{"compound": "a-InGaZnO (In:Ga:Zn = 5:1:6)", "system": "hydroxyl's H at interstitial H (charge -1; with two electrons trapped on metals)", "method": "LAK on r2SCAN geometries", "remark": "such values missed their lab check, which had only other elements; a learned potential made the glass; most sites may ionize in a larger cell; some sites aren't minima in HSE06; most sites include a lasting rearrangement of the glass; most sites are probably less stable than at charge +1", "mean magnitude of the ²H quadrupolar coupling constant C_Q over the 4 sites whose O is bonded to 1 In and 2 Zn [MHz]": 0.239}
{"compound": "InGaZnO4 in the amorphous state", "system": "hydroxyl's H at interstitial H (charge +1)", "method": "DFT (r2SCAN)", "remark": "such values missed their lab check, which had only other elements; a learned potential made the glass; some sites aren't minima in HSE06; some sites include a lasting rearrangement of the glass", "mean magnitude of the ²H quadrupolar coupling constant C_Q over the 6 sites whose O is bonded to 2 In and 1 Ga [MHz]": 0.253, "mean magnitude of the ²H quadrupolar coupling constant C_Q over the 4 sites whose O is bonded to 2 In and 1 Zn [MHz]": 0.212, "size of the quadrupole coupling C_Q of ²H (mean over the 3 sites where its O is bonded to 3 In) [MHz]": 0.263, "mean magnitude of the ²H quadrupolar coupling constant C_Q over the 8 sites whose O is bonded to 1 In and 1 Ga [MHz]": 0.192, "size of the quadrupole coupling C_Q of ²H (mean over the 8 sites where its O is bonded to 1 In, 1 Ga and 1 Zn) [MHz]": 0.249, "mean magnitude of the ²H quadrupolar coupling constant C_Q over the 4 sites whose O is bonded to 1 In and 1 Zn [MHz]": 0.258}
{"compound": "a-InGaZnO (In:Ga:Zn = 1:4:1)", "system": "H on metal at an O vacancy holding one H (charge -1; with two electrons trapped on metals)", "method": "DFT (r2SCAN)", "remark": "such values missed their lab check, which had only other elements; a learned potential made the glass; some sites may ionize in a larger cell; some sites include a lasting rearrangement of the glass; most sites are probably less stable than at charge +1", "²H C_Q magnitude (mean of 6 sites) [MHz]": 0.074, "lowest absolute value of C_Q(²H) across 6 sites [MHz]": 0.059, "largest absolute ²H quadrupole coupling constant C_Q among 6 sites [MHz]": 0.086, "site-to-site variation in the absolute ²H quadrupole coupling constant C_Q (1σ, 6 sites) [MHz]": 0.009}
{"compound": "a-InGaZnO (In:Ga:Zn = 1:3:6)", "system": "hydroxyl's H at interstitial H (charge +1)", "method": "LAK on r2SCAN geometries", "remark": "such values missed their lab check, which had only other elements; a learned potential made the glass; some sites aren't minima in HSE06; some sites include a lasting rearrangement of the glass", "²H C_Q magnitude (mean of 15 sites) [MHz]": 0.229, "lowest absolute value of C_Q(²H) across 15 sites [MHz]": 0.134, "largest absolute ²H quadrupole coupling constant C_Q among 15 sites [MHz]": 0.306, "site-to-site variation in the absolute ²H quadrupole coupling constant C_Q (1σ, 15 sites) [MHz]": 0.060, "mean magnitude of the ²H quadrupolar coupling constant C_Q over the 3 sites whose O is bonded to 1 Ga and 1 Zn [MHz]": 0.256, "mean magnitude of the ²H quadrupolar coupling constant C_Q over the 3 sites whose O is bonded to 1 In and 2 Zn [MHz]": 0.209}
{"compound": "a-GaZnO (Ga:Zn = 1:1)", "system": "H on metal at an O vacancy holding one H (charge -1; with two electrons trapped on metals)", "method": "DFT (r2SCAN)", "remark": "such values missed their lab check, which had only other elements; a learned potential made the glass; most sites are probably less stable than at charge +1", "²H C_Q magnitude (mean of 6 sites) [MHz]": 0.068, "lowest absolute value of C_Q(²H) across 6 sites [MHz]": 0.049, "largest absolute ²H quadrupole coupling constant C_Q among 6 sites [MHz]": 0.090, "site-to-site variation in the absolute ²H quadrupole coupling constant C_Q (1σ, 6 sites) [MHz]": 0.015}
{"compound": "amorphous In-Ga oxide (In:Ga = 2:1)", "system": "hydroxyl's H at interstitial H (charge +1)", "method": "DFT (r2SCAN)", "remark": "such values missed their lab check, which had only other elements; a learned potential made the glass; some sites include a lasting rearrangement of the glass", "²H C_Q magnitude (mean of 8 sites) [MHz]": 0.214, "lowest absolute value of C_Q(²H) across 8 sites [MHz]": 0.156, "largest absolute ²H quadrupole coupling constant C_Q among 8 sites [MHz]": 0.274, "site-to-site variation in the absolute ²H quadrupole coupling constant C_Q (1σ, 8 sites) [MHz]": 0.044, "size of the quadrupole coupling C_Q of ²H (mean over the 3 sites where its O is bonded to 3 In) [MHz]": 0.215, "mean magnitude of the ²H quadrupolar coupling constant C_Q over the 3 sites whose O is bonded to 1 In and 2 Ga [MHz]": 0.211}
{"compound": "amorphous In-Ga-Zn oxide (In:Ga:Zn = 4:2:3)", "system": "hydroxyl's H at interstitial H (charge +1)", "method": "DFT (r2SCAN)", "remark": "such values missed their lab check, which had only other elements; a learned potential made the glass; some sites aren't minima in HSE06; some sites include a lasting rearrangement of the glass", "mean magnitude of the ²H quadrupolar coupling constant C_Q over the 6 sites whose O is bonded to 1 In and 2 Zn [MHz]": 0.249}
{"compound": "a-InGaZnO (In:Ga:Zn = 3:2:1)", "system": "hydroxyl's H at interstitial H (charge -1; with two electrons trapped on metals)", "method": "LAK on r2SCAN geometries", "remark": "such values missed their lab check, which had only other elements; a learned potential made the glass; some sites may ionize in a larger cell; some sites include a lasting rearrangement of the glass; most sites are probably less stable than at charge +1", "²H C_Q magnitude (mean of 8 sites) [MHz]": 0.238, "lowest absolute value of C_Q(²H) across 8 sites [MHz]": 0.133, "largest absolute ²H quadrupole coupling constant C_Q among 8 sites [MHz]": 0.278, "site-to-site variation in the absolute ²H quadrupole coupling constant C_Q (1σ, 8 sites) [MHz]": 0.051}
{"compound": "amorphous In-Ga-Zn oxide (In:Ga:Zn = 3:1:2)", "system": "H on metal at an O vacancy holding one H (charge -1; with two electrons trapped on metals)", "method": "HSE06 on r2SCAN geometries", "remark": "such values missed their lab check, which had only other elements; a learned potential made the glass; most sites may ionize in a larger cell; some sites include a lasting rearrangement of the glass; most sites are probably less stable than at charge +1", "²H C_Q magnitude (mean of 10 sites) [MHz]": 0.062, "lowest absolute value of C_Q(²H) across 10 sites [MHz]": 0.038, "largest absolute ²H quadrupole coupling constant C_Q among 10 sites [MHz]": 0.088, "site-to-site variation in the absolute ²H quadrupole coupling constant C_Q (1σ, 10 sites) [MHz]": 0.017, "size of the quadrupole coupling C_Q of ²H (mean over the 3 sites where it's bonded to 2 In) [MHz]": 0.053, "size of the quadrupole coupling C_Q of ²H (mean over the 3 sites where it's bonded to 1 In and 1 Zn) [MHz]": 0.074}
{"compound": "a-InZnO (In:Zn = 5:1)", "system": "hydroxyl's H at interstitial H (charge +1)", "method": "DFT (r2SCAN)", "remark": "such values missed their lab check, which had only other elements; a learned potential made the glass", "²H C_Q magnitude (mean of 8 sites) [MHz]": 0.226, "lowest absolute value of C_Q(²H) across 8 sites [MHz]": 0.176, "largest absolute ²H quadrupole coupling constant C_Q among 8 sites [MHz]": 0.308, "site-to-site variation in the absolute ²H quadrupole coupling constant C_Q (1σ, 8 sites) [MHz]": 0.045}
{"compound": "a-InGaZnO (In:Ga:Zn = 2:1:1)", "system": "hydroxyl's H at interstitial H (charge +1)", "method": "HSE06 on r2SCAN geometries", "remark": "such values missed their lab check, which had only other elements; a learned potential made the glass; some sites aren't minima in HSE06; some sites include a lasting rearrangement of the glass", "size of the quadrupole coupling C_Q of ²H (mean over the 4 sites where its O is bonded to 1 In, 1 Ga and 1 Zn) [MHz]": 0.165}
{"compound": "a-GaZnO (Ga:Zn = 5:1)", "system": "H on metal at interstitial H (charge -1)", "method": "HSE06 on r2SCAN geometries", "remark": "such values missed their lab check, which had only other elements; a learned potential made the glass; some sites include a lasting rearrangement of the glass; most sites probably have a lower form", "²H C_Q magnitude (mean of 8 sites) [MHz]": 0.074, "lowest absolute value of C_Q(²H) across 8 sites [MHz]": 0.040, "largest absolute ²H quadrupole coupling constant C_Q among 8 sites [MHz]": 0.118, "site-to-site variation in the absolute ²H quadrupole coupling constant C_Q (1σ, 8 sites) [MHz]": 0.023}
{"compound": "amorphous Ga-Zn oxide (Ga:Zn = 1:5)", "system": "H on metal at an O vacancy holding one H (charge -1; with two electrons trapped on metals)", "method": "DFT (r2SCAN)", "remark": "such values missed their lab check, which had only other elements; a learned potential made the glass; some sites may ionize in a larger cell; most sites are probably less stable than at charge +1", "²H C_Q magnitude (mean of 6 sites) [MHz]": 0.058, "lowest absolute value of C_Q(²H) across 6 sites [MHz]": 0.038, "largest absolute ²H quadrupole coupling constant C_Q among 6 sites [MHz]": 0.095, "site-to-site variation in the absolute ²H quadrupole coupling constant C_Q (1σ, 6 sites) [MHz]": 0.022}
{"compound": "a-InGaZnO (In:Ga:Zn = 10:1:1)", "system": "H on metal at interstitial H (charge -1)", "method": "HSE06 on r2SCAN geometries", "remark": "such values missed their lab check, which had only other elements; a learned potential made the glass; some sites include a lasting rearrangement of the glass; most sites probably have a lower form", "²H C_Q magnitude (mean of 15 sites) [MHz]": 0.053, "lowest absolute value of C_Q(²H) across 15 sites [MHz]": 0.030, "largest absolute ²H quadrupole coupling constant C_Q among 15 sites [MHz]": 0.098, "site-to-site variation in the absolute ²H quadrupole coupling constant C_Q (1σ, 15 sites) [MHz]": 0.019}
{"compound": "a-InGaO (In:Ga = 3:1)", "system": "H on metal at an O vacancy holding two H (charge 0)", "method": "HSE06 on r2SCAN geometries", "remark": "such values missed their lab check, which had only other elements; a learned potential made the glass", "²H C_Q magnitude (mean of 8 sites) [MHz]": 0.071, "lowest absolute value of C_Q(²H) across 8 sites [MHz]": 0.038, "largest absolute ²H quadrupole coupling constant C_Q among 8 sites [MHz]": 0.108, "site-to-site variation in the absolute ²H quadrupole coupling constant C_Q (1σ, 8 sites) [MHz]": 0.025}
{"compound": "a-GaZnO (Ga:Zn = 1:2)", "system": "H on metal at interstitial H (charge -1)", "method": "DFT (r2SCAN)", "remark": "such values missed their lab check, which had only other elements; a learned potential made the glass; some sites include a lasting rearrangement of the glass; most sites probably have a lower form", "²H C_Q magnitude (mean of 8 sites) [MHz]": 0.059, "lowest absolute value of C_Q(²H) across 8 sites [MHz]": 0.040, "largest absolute ²H quadrupole coupling constant C_Q among 8 sites [MHz]": 0.079, "site-to-site variation in the absolute ²H quadrupole coupling constant C_Q (1σ, 8 sites) [MHz]": 0.011}
{"compound": "amorphous In-Ga-Zn oxide (In:Ga:Zn = 5:1:3)", "system": "hydroxyl's H at interstitial H (charge +1)", "method": "DFT (r2SCAN)", "remark": "such values missed their lab check, which had only other elements; a learned potential made the glass; some sites aren't minima in HSE06; some sites include a lasting rearrangement of the glass", "²H C_Q magnitude (mean of 16 sites) [MHz]": 0.228, "lowest absolute value of C_Q(²H) across 16 sites [MHz]": 0.180, "largest absolute ²H quadrupole coupling constant C_Q among 16 sites [MHz]": 0.301, "site-to-site variation in the absolute ²H quadrupole coupling constant C_Q (1σ, 16 sites) [MHz]": 0.047, "mean magnitude of the ²H quadrupolar coupling constant C_Q over the 6 sites whose O is bonded to 2 In and 1 Zn [MHz]": 0.246, "size of the quadrupole coupling C_Q of ²H (mean over the 5 sites where its O is bonded to 3 In) [MHz]": 0.220}
{"compound": "amorphous In-Ga-Zn oxide (In:Ga:Zn = 1:1:4)", "system": "H on metal at an O vacancy holding two H (charge 0)", "method": "DFT (r2SCAN)", "remark": "such values missed their lab check, which had only other elements; a learned potential made the glass; some sites include a lasting rearrangement of the glass", "²H C_Q magnitude (mean of 8 sites) [MHz]": 0.060, "lowest absolute value of C_Q(²H) across 8 sites [MHz]": 0.044, "largest absolute ²H quadrupole coupling constant C_Q among 8 sites [MHz]": 0.090, "site-to-site variation in the absolute ²H quadrupole coupling constant C_Q (1σ, 8 sites) [MHz]": 0.015}
{"compound": "a-InGaZnO (In:Ga:Zn = 1:3:2)", "system": "H on metal at an O vacancy holding two H (charge +2)", "method": "HSE06 on r2SCAN geometries", "remark": "such values missed their lab check, which had only other elements; a learned potential made the glass; some sites include a lasting rearrangement of the glass", "²H C_Q magnitude (mean of 6 sites) [MHz]": 0.070, "lowest absolute value of C_Q(²H) across 6 sites [MHz]": 0.033, "largest absolute ²H quadrupole coupling constant C_Q among 6 sites [MHz]": 0.106, "site-to-site variation in the absolute ²H quadrupole coupling constant C_Q (1σ, 6 sites) [MHz]": 0.025}
{"compound": "amorphous In-Ga oxide (In:Ga = 1:1)", "system": "H on metal at an O vacancy holding two H (charge +2)", "method": "HSE06 on r2SCAN geometries", "remark": "such values missed their lab check, which had only other elements; a learned potential made the glass; some sites aren't minima in HSE06", "²H C_Q magnitude (mean of 4 sites) [MHz]": 0.077, "lowest absolute value of C_Q(²H) across 4 sites [MHz]": 0.062, "largest absolute ²H quadrupole coupling constant C_Q among 4 sites [MHz]": 0.086, "site-to-site variation in the absolute ²H quadrupole coupling constant C_Q (1σ, 4 sites) [MHz]": 0.011}
{"compound": "a-InZnO (In:Zn = 1:2)", "system": "H on metal at an O vacancy holding two H (charge 0)", "method": "LAK on r2SCAN geometries", "remark": "such values missed their lab check, which had only other elements; a learned potential made the glass", "²H C_Q magnitude (mean of 4 sites) [MHz]": 0.045, "lowest absolute value of C_Q(²H) across 4 sites [MHz]": 0.036, "largest absolute ²H quadrupole coupling constant C_Q among 4 sites [MHz]": 0.057, "site-to-site variation in the absolute ²H quadrupole coupling constant C_Q (1σ, 4 sites) [MHz]": 0.009}
{"compound": "amorphous In-Ga oxide (In:Ga = 1:2)", "system": "hydroxyl's H at interstitial H (charge +1)", "method": "DFT (r2SCAN)", "remark": "such values missed their lab check, which had only other elements; a learned potential made the glass; some sites include a lasting rearrangement of the glass", "²H C_Q magnitude (mean of 8 sites) [MHz]": 0.224, "lowest absolute value of C_Q(²H) across 8 sites [MHz]": 0.161, "largest absolute ²H quadrupole coupling constant C_Q among 8 sites [MHz]": 0.288, "site-to-site variation in the absolute ²H quadrupole coupling constant C_Q (1σ, 8 sites) [MHz]": 0.042}
{"compound": "amorphous In-Zn oxide (In:Zn = 1:5)", "system": "H on metal at an O vacancy holding one H (charge -1; with two electrons trapped on metals)", "method": "HSE06 on r2SCAN geometries", "remark": "such values missed their lab check, which had only other elements; a learned potential made the glass; most sites may ionize in a larger cell; most sites are probably less stable than at charge +1", "²H C_Q magnitude (mean of 5 sites) [MHz]": 0.058, "lowest absolute value of C_Q(²H) across 5 sites [MHz]": 0.038, "largest absolute ²H quadrupole coupling constant C_Q among 5 sites [MHz]": 0.071, "site-to-site variation in the absolute ²H quadrupole coupling constant C_Q (1σ, 5 sites) [MHz]": 0.013}
{"compound": "amorphous In-Ga-Zn oxide (In:Ga:Zn = 1:1:2)", "system": "hydroxyl's H at interstitial H (charge +1)", "method": "HSE06 on r2SCAN geometries", "remark": "such values missed their lab check, which had only other elements; a learned potential made the glass; some sites include a lasting rearrangement of the glass", "mean magnitude of the ²H quadrupolar coupling constant C_Q over the 6 sites whose O is bonded to 1 In and 2 Zn [MHz]": 0.249}